Calculated properties

a single Co adatom on bare rutile TiO2(110); transition-state theory on rev-vdW-DF2 with r²SCAN+rVV10's prefactor (remark: the same calculation in r2SCAN+rVV10 missed its lab check on barriers; the adatom is metastable, as it's lower once it enters or rearranges the surface; depends on the slab's thickness); hopping rate per path in the easiest direction at 25 °C: 530 s⁻¹; hopping rate per path in the easiest direction at 100 °C: 52000 s⁻¹; hopping rate per path in the easiest direction at 250 °C: 9.5e+06 s⁻¹; hopping rate per path in the easiest direction at 400 °C: 1.7e+08 s⁻¹
OH-terminated α-cristobalite SiO<sub>2</sub>(101) with 4.9 single Si-OH groups per nm², band of the O-H stretch of hydrogen-bonded OH bonded to Hf and Si (one mode per cell) at the reacting site after the step O-Hf(C5H5)(OH)2* + H2O → O-Hf(OH)3* + CpH (earlier: HfCp(NMe2)3 binds at O-H and loses NMe2 as HNMe2, then H2O replaces the grafted group's NMe2 with OH, releasing HNMe2 (twice)), in-plane cell area of 1.6 nm²; DFT (PBEsol) (remark: the product may have lower forms); bond length averaged over the stretching bonds: 1.007 Å
a-In–Ga–Zn–O with cation ratio In:Ga:Zn = 1:2:1, O atom (neighbours Ga at 1.83 Å (which has 3 O), Ga at 1.88 Å (4 O), Ga at 2.00 Å (5 O); 2.79 Å from the defect) at an O vacancy (charge +1; the missing O was bonded to 3 Ga; nearest metals Ga at 1.8 Å, Ga at 1.9 Å, Ga at 2.2 Å, Zn at 2.8 Å and Ga at 3.5 Å); r2SCAN meta-GGA (remark: not checked against measurements; a learned potential made the glass; this form is never the stable one in HSE06); isotropic hyperfine interaction constant of the ¹⁷O nucleus: -53.7 MHz; smallest-magnitude principal value of the ¹⁷O hyperfine tensor: -41.5 MHz; oxygen-17 principal hyperfine parameter A of intermediate magnitude: -42.0 MHz; ¹⁷O hyperfine principal value (largest in magnitude): -77.5 MHz
α-GaN, (Cd<sub>Ga</sub> + Mn<sub>Ga</sub>) complex, charge 0, spin 3/2, about Cs symmetry, nucleus: Ga with 4 N at 1.94 to 1.97 Å, 3.17 Å from the atom with the most spin, mean of 2 alike; DD-PBE0 on HSE06 geometries (remark: the isotropic part lacks core polarization); ⁶⁹Ga isotropic hyperfine coupling: 13.1 MHz; b(⁶⁹Ga) (axial hf term, A∥ = a + 2b): 0.81 MHz
H-terminated Ge(111) (one H per surface Ge atom), etch step (*Ge)3GeBr + HBr(g) → (*Ge)2GeBr2 + *GeH (HBr breaking the Ge-Ge back bond), simulation cell of 1.25 nm²; RPBE//r²SCAN+rVV10 (remark: not checked against measurements); energy change on adsorption of the intact reactant (negative if bound): 0.01 eV; product energy relative to the separated reactants: 1.07 eV
the aqueous cleavage of the Si-Si bond of Si(OH)3-Si(GeH3)3 (a cluster model of SiGe) by HF2⁻, 3 further explicit waters, etchant at 1 mol/L, associative path; PBE0-D3(BJ)/SMD//B3LYP-D4 (remark: this method missed its lab check; the vibrations don't confirm a saddle); Gibbs free energy ΔG at 25 °C of the second transition state, in which the Si–Si bond breaks, referenced to infinitely separated reactants: 38.5 kJ/mol
amorphous In-Zn-O with In:Zn = 1:3, Zn atom (bonded to 3 O at 1.86 to 1.98 Å), defect-free, melt-quenched sample 7; HSE06 on r²SCAN geometries (remark: such values missed their lab check; a learned potential made the glass); QCC C_Q for Zn-67: 45.6 MHz
gas-phase proton-transfer reaction Mo(OH)Cl<sub>4</sub> + H<sub>2</sub>O → Mo(OH)<sub>2</sub>Cl<sub>3</sub> + HCl; transition-state theory with Eckart tunneling on PBE0-D3(BJ)//ωB97X-D3(BJ) (remark: the same calculation in ωB97M-V missed its lab check on rates); log10(k<sub>∞</sub>/cm³ molecule⁻¹ s⁻¹) at 100 °C: -15.2; log10(k<sub>∞</sub>/cm³ molecule⁻¹ s⁻¹) at 200 °C: -14.9; log10(k<sub>∞</sub>/cm³ molecule⁻¹ s⁻¹) at 300 °C: -14.7; log10(k<sub>∞</sub>/cm³ molecule⁻¹ s⁻¹) at 400 °C: -14.5
amorphous In-Zn oxide (In:Zn = 1:1), O atom (bonded to 4 In; 3.13 Å from the defect) at an O vacancy holding two H (charge +2; as one H on metal and a hydroxyl; the missing O was bonded to 3 In and 1 Zn; nearest metals Zn at 1.8 Å, In at 2.2 Å, In at 2.3 Å, In at 2.8 Å and In at 3.0 Å); HSE06 on r²SCAN geometries (remark: such values missed their lab check; a learned potential made the glass); ¹⁷O C_Q: -3.47 MHz
m-HfO<sub>2</sub>, (N<sub>O</sub> + Zr<sub>Hf</sub>) complex, charge +2, spin 1/2, on the O site with 3 Hf at a mean 2.08 Å, about C1 symmetry, nucleus: Hf with 7 O at 2.03 to 2.26 Å, 3.1 Å from the atom with the most spin; HSE06 hybrid DFT (remark: the isotropic part lacks core polarization); hafnium-177 hyperfine interaction tensor eigenvalue closest to zero: 22.4 MHz; intermediate-magnitude principal value of the ¹⁷⁷Hf hyperfine tensor: 22.7 MHz; ¹⁷⁷Hf HFC principal value A<sub>ii</sub> (greatest in magnitude): 30.5 MHz
GaP (F-43m) at a substitutional Be doping level of 3.9×10²⁰ cm⁻³ (Ga-site dopant fraction x = 1.56%), periodic neutral impurities, r2SCAN lattice of the undoped host, spin-orbit coupling neglected; LAK on r²SCAN geometries (remark: the same calculation in HSE06 missed its lab check); rigid-band m*<sub>opt</sub> of the dopant-free host at matched hole concentration: 0.473 m_e; ħω_p (unscreened, undoped host in the RBA, equal hole density): 1.06 eV
Ru(0001) with hcp-site O at one-quarter-monolayer coverage in a (2×2) arrangement, band of the wag of CH2 bonded to C and two Ru (mixed with the rock of CH3 bonded to C; one mode per cell) at the reacting site after the step ZnEt2 → ZnEt* + Et*, in-plane cell area of 1.0 nm²; r²SCAN+rVV10 (remark: such values missed their lab check in r2SCAN+rVV10; the product may have lower forms); harmonic vibrational frequency: 1154 cm-1
a-In–Ga–Zn–O with cation ratio In:Ga:Zn = 2:1:2, O atom (bonded to 2 Ga and 1 Zn; 3.36 Å from the defect) at two interstitial H from a split H2 (charge 0; as one H on metal and a hydroxyl; the metals nearest to either H are In at 1.9 Å, Zn at 2.4 Å, Zn at 2.4 Å, Zn at 2.5 Å and Zn at 2.5 Å); r2SCAN meta-GGA (remark: such values missed their lab check; a learned potential made the glass); ¹⁷O C_Q: 3.82 MHz; quadrupole asymmetry parameter η: 0.45
3R-MoS<sub>2</sub> in R3m, Pt<sub>Mo</sub>; HSE06 hybrid DFT (remark: a charge may not be stable); lower limit of the stable charge states: -2 e
polar orthorhombic (Pca21) Hf0.5Zr0.5O2 with La on 12.5% of the cation sites, Ti on 6.25% of the cation sites and compensating vacancies on 3.12% of the O sites, stress-free, one quasi-random Hf13Zr13La4Ti2O62 cell; r²SCAN+rVV10; calculated density: 7.683 g/cc; effective frequency of the polar lattice vibrations: 277 cm-1
reaction AlH(iPr-amd)* → AlH* + iPr-amd* on Co(0001), iPr-amd: N,N'-diisopropylacetamidinate; rev-vdW-DF2; ZPE correction to E<sub>a</sub>,fwd: -0.03 eV
bare θ-TaN(0001), Ta termination, ordered monolayer of the thiol C6H6S (R-SH → RS* + ½ H2, R = phenyl), Γ = 3.36 molecules nm⁻², 1/cell; BEEF-vdW on rev-vdW-DF2 geometries (remark: this kind of calculation missed its lab check; such changes were mostly too negative; a ring has leant over, and binds through its carbons); ΔΦ: -1.75 eV
AbA–BcB–AbA–CaC–BcB–CaC-stacked 6-layer WSe<sub>2</sub> slab, stacking notation starts at the bottom, capitals mark anions; rev-vdW-DF2 (remark: not checked against measurements); valence band edge referenced to the upper vacuum level: -5.022 eV; E<sub>CBM</sub> − E<sub>vac</sub> (top side): -4.029 eV
interstitial O near the SiO<sub>2</sub>/Si<sub>0.75</sub>Ge<sub>0.25</sub>(001) interface, with the Si<sub>0.75</sub>Ge<sub>0.25</sub> strained to Si, Si<sub>0.75</sub>Ge<sub>0.25</sub>, 1.7 Å from interface 1, bonding to Si: 3 at charge +2, 2 at charge 0; r2SCAN meta-GGA (remark: one site in one model; one charge is only metastable; its rebonding leaves an atom further out short of a bond; the same calculation in HSE06 missed its lab check); defect transition level (+2/+1) above E<sub>V</sub> of Si<sub>0.75</sub>Ge<sub>0.25</sub>: -0.16 eV; defect transition level (+1/0) above E<sub>V</sub> of Si<sub>0.75</sub>Ge<sub>0.25</sub>: -1.51 eV
Mo((CH3)3CN)2(N(CH3)2)2 adsorbed on Si-terminated tetragonal MoSi2(112) precovered with 19.4 Mo per nm², 1.65 nm² cell; RPBE//rev-vdW-DF2 (remark: the same calculation in rev-vdW-DF2 missed its lab check on clean surfaces; an adsorbed state may be short-lived); E<sub>ad</sub> (negative = bound): -1.79 eV; change in E<sub>ads</sub> with respect to the pristine surface (positive = less strongly bound): -1.73 eV
the reaction Ni(acac)2* → Ni(acac)* + acac* on Ni/Si-terminated NiSi(010) (axes b < a < c), acac: acetylacetonate; rev-vdW-DF2 (remark: this method puts whole depositions too far uphill); energy change of the surface reaction, each species adsorbed on its own: -1.42 eV
the reaction Ir(cyclo[CCHCHCHCH])* → Ir* + cyclo[CCHCHCHCH]* on Ir(211); harmonic transition-state theory on RPBE//rev-vdW-DF2 (remark: an adsorbate's ring lies on the surface, and has nearly left its metal); log10 k<sub>f</sub>(200 °C) in s⁻¹: -0.8; log10 k<sub>f</sub>(300 °C) in s⁻¹: 1.7; log10 k<sub>f</sub>(400 °C) in s⁻¹: 3.4
TiN(111), with a full layer of NH in the places of the next N, reaction N-H* + TiBr4 → N-TiBr3* + HBr (first ligand exchange), 0.93 nm² cell; rev-vdW-DF2//r²SCAN+rVV10 (remark: r2SCAN+rVV10 missed its lab check on barriers; a higher saddle may lie on the way; a lower path may exist; the path ends above the lowest product, and the step's own rise may be far lower); effective energy barrier including the desorption step (largest climb from any state to any later state): 1.02 eV
pristine AlN (10-10) facet, C atom (in C4F3; bonded to F and 2 C) of reacted hexafluorobutadiene (split into 3 × F (on Al) and C4F3 (on Al and N)), adsorbed at an areal density of 1.08/nm²; HSE06 ΔSCF on r²SCAN+rVV10 geometries (remark: its lab check passed, but had no case like this; other products may be lower); E<sub>B</sub>(C 1s) (adsorbate-free surface E<sub>vac</sub> = 0, calibrated to one experimental line): 291.23 eV